| Crystal | Case | Functional | Remark | Result |
|---|---|---|---|---|
| gaseous Os(OH)4 | name: tetrahydroxoosmium | ωB97M-V//ωB97X-D3(BJ) | not checked against measurements; unsure, as CCSD(T) disagrees; a ground state's spin is unsure | IE_v 9.17 eV |
| gaseous MnBr | name: manganese monobromide | PBE0-D3(BJ)//ωB97X-D3(BJ) | not checked against measurements | IE_v 7.89 eV; adiabatic IE 7.75 eV; EA (vertical) 1.20 eV; electron affinity E(optimized neutral) − E(optimized anion) 1.28 eV; vertical detachment energy (VDE) of the anion 1.40 eV |
| gaseous CH2F | name: fluoromethyl radical | B2GP-PLYP-D3(BJ)//ωB97X-D3(BJ) | not checked against measurements | IE_v 9.50 eV; vertical detachment energy (VDE) of the anion 0.92 eV |
| gaseous Al(nPr)Cl2 | name: dichloro(propyl)aluminium | PBE0-D3(BJ)//ωB97X-D3(BJ) | - | IE_v 10.11 eV; adiabatic IE 9.17 eV |
| gaseous SiMe3(dmp) | name: (3-dimethylaminopropyl)trimethylsilane | r²SCAN-D4//ωB97X-D3(BJ) | not checked against measurements | IE_v 7.83 eV; adiabatic ionization energy (rearranged cation) 7.09 eV |
| gaseous TiCp2Me | name: bis(cyclopentadienyl)(methyl)titanium | B2GP-PLYP-D3(BJ)//ωB97X-D3(BJ) | not checked against measurements | IE_v 5.99 eV; adiabatic IE 5.96 eV; EA (vertical) -0.01 eV; electron affinity E(optimized neutral) − E(optimized anion) 0.20 eV; vertical detachment energy (VDE) of the anion 0.22 eV |
| gaseous Si(NH2)(OMe)2 | name: amidodimethoxosilicon | PBE0-D3(BJ)//ωB97X-D3(BJ) | not checked against measurements | IE_v 7.61 eV; adiabatic IE 5.90 eV; EA (vertical) 0.28 eV; electron affinity E(optimized neutral) − E(optimized anion) 1.08 eV; vertical detachment energy (VDE) of the anion 1.96 eV |
| gaseous HfCl3(OPh) | name: trichloro(phenoxo)hafnium | ωB97M-V//ωB97X-D3(BJ) | not checked against measurements | IE_v 8.91 eV; adiabatic IE 8.47 eV; EA (vertical) 0.11 eV; electron affinity E(optimized neutral) − E(optimized anion) 0.93 eV; vertical detachment energy (VDE) of the anion 2.31 eV |
| gaseous SnClBr2 | name: dibromochlorotin | r²SCAN-D4//ωB97X-D3(BJ) | not checked against measurements | IE_v 9.19 eV; adiabatic IE 8.47 eV; EA (vertical) 3.17 eV; electron affinity E(optimized neutral) − E(optimized anion) 3.92 eV; vertical detachment energy (VDE) of the anion 4.24 eV |
| gaseous AlH2(OSiMe3) | name: dihydrido(trimethylsiloxo)aluminium | PBE0-D3(BJ)//ωB97X-D3(BJ) | not checked against measurements | IE_v 9.59 eV; adiabatic IE 8.97 eV; electron affinity E(optimized neutral) − E(optimized anion) 0.33 eV; vertical detachment energy (VDE) of the anion 1.24 eV |
| gaseous BFCl | name: chlorofluoroboron | r²SCAN-D4//ωB97X-D3(BJ) | not checked against measurements | IE_v 9.62 eV; EA (vertical) 0.49 eV; electron affinity E(optimized neutral) − E(optimized anion) 1.11 eV; vertical detachment energy (VDE) of the anion 2.03 eV |
| gaseous Te(NCO)2 | name: bis(isocyanato)tellurium | ωB97M-V//ωB97X-D3(BJ) | not checked against measurements | IE_v 8.86 eV; adiabatic IE 8.55 eV; EA (vertical) 0.66 eV; electron affinity E(optimized neutral) − E(optimized anion) 2.63 eV; vertical detachment energy (VDE) of the anion 4.11 eV |
| gaseous CH3Br | name: bromomethane | CCSD(T)//ωB97X-D3(BJ) | - | IE_v 10.49 eV; adiabatic IE 10.39 eV |
| gaseous RuBr3 | name: ruthenium tribromide | B2GP-PLYP-D3(BJ)//ωB97X-D3(BJ) | not checked against measurements | IE_v 8.94 eV; EA (vertical) 3.01 eV; electron affinity E(optimized neutral) − E(optimized anion) 3.66 eV; vertical detachment energy (VDE) of the anion 4.07 eV |
| gaseous HfCpCl3 | name: trichloro(cyclopentadienyl)hafnium | ωB97M-V//ωB97X-D3(BJ) | not checked against measurements | IE_v 9.82 eV; adiabatic IE 9.32 eV; EA (vertical) 0.29 eV; electron affinity E(optimized neutral) − E(optimized anion) 0.71 eV; vertical detachment energy (VDE) of the anion 1.15 eV |
| gaseous La(OH)3 | name: trihydroxolanthanum | PBE0-D3(BJ)//ωB97X-D3(BJ) | not checked against measurements | IE_v 9.66 eV; adiabatic IE 8.95 eV; EA (vertical) 0.26 eV; electron affinity E(optimized neutral) − E(optimized anion) 0.33 eV; vertical detachment energy (VDE) of the anion 0.50 eV |
| gaseous CoCl2Br | name: bromodichlorocobalt | ωB97M-V//ωB97X-D3(BJ) | not checked against measurements | IE_v 10.85 eV; adiabatic ionization energy (rearranged cation) 10.06 eV; electron affinity E(optimized neutral) − E(optimized anion) 4.64 eV |
| gaseous NbO(OMe)2 | name: dimethoxooxoniobium | ωB97M-V//ωB97X-D3(BJ) | not checked against measurements | IE_v 7.47 eV; adiabatic IE 7.16 eV; EA (vertical) 0.70 eV; electron affinity E(optimized neutral) − E(optimized anion) 0.88 eV; vertical detachment energy (VDE) of the anion 0.95 eV |
| gaseous SiCl3(O2CH) | name: trichloro(formato)silane | PBE0-D3(BJ)//ωB97X-D3(BJ) | not checked against measurements | IE_v 11.06 eV; adiabatic IE 10.36 eV; electron affinity E(optimized neutral) − E(optimized anion) 0.89 eV; vertical detachment energy (VDE) of the anion 3.20 eV |
| gaseous Ta(SiMe3)F4 | name: tetrafluoro(trimethylsilyl)tantalum | PBE0-D3(BJ)//ωB97X-D3(BJ) | not checked against measurements | IE_v 9.39 eV; adiabatic ionization energy (rearranged cation) 7.64 eV; EA (vertical) 0.54 eV; electron affinity E(optimized neutral) − E(optimized anion) 1.16 eV; vertical detachment energy (VDE) of the anion 1.99 eV |
| gaseous CI | name: iodomethylidyne radical | ωB97M-V//ωB97X-D3(BJ) | not checked against measurements | IE_v 8.71 eV; EA (vertical) 1.49 eV; electron affinity E(optimized neutral) − E(optimized anion) 1.76 eV; vertical detachment energy (VDE) of the anion 2.03 eV |
| gaseous TiCp(OH) | name: (cyclopentadienyl)(hydroxo)titanium | PBE0-D3(BJ)//ωB97X-D3(BJ) | not checked against measurements | IE_v 6.18 eV; adiabatic IE 6.06 eV |
| gaseous Mg(OH)(OEt) | name: ethoxo(hydroxo)magnesium | CCSD(T)//ωB97X-D3(BJ) | not checked against measurements | IE_v 9.69 eV; adiabatic IE 9.21 eV; electron affinity E(optimized neutral) − E(optimized anion) 0.32 eV; vertical detachment energy (VDE) of the anion 1.10 eV |
| gaseous AlOBr | name: bromooxoaluminium | B2GP-PLYP-D3(BJ)//ωB97X-D3(BJ) | not checked against measurements | IE_v 10.13 eV; adiabatic IE 9.86 eV; EA (vertical) 0.94 eV; electron affinity E(optimized neutral) − E(optimized anion) 1.69 eV; vertical detachment energy (VDE) of the anion 2.49 eV |